At the MACE-MPA-0 (machine-learned potential) level, TaNb3Mo in P-1, triclinic shows a ΔHf of -0.07 eV/atom.
According to hybrid DFT (HSE06), a (010) slab of TiMo in Pmmn, orthorhombic (4.7-Å-thick slab) (remark: doubtful: it includes the strain energy of another functional's geometry) has a surface formation energy of 2.65 J/m^2.
At the MGGAC level, the (110) surface of KBaSb in F-43m (17.3 Å film) shows an electron affinity of 1.61 eV.
According to r2SCAN+rVV10, HfTi3Ta4Cr4 in P2/m, monoclinic (remark: doubtful: it includes the strain energy of another functional's geometry) has a mixing enthalpy with respect to Imma TiTaCr and Imma HfTaCr of 5.637 meV per atom.